LiTaO2 (space group P63/mmc) by r²SCAN => V/N 9.7 Å3/atom
CsCuWTe4 (space group I-4) by r2SCAN+rVV10 => V/N 34.1 Å3/atom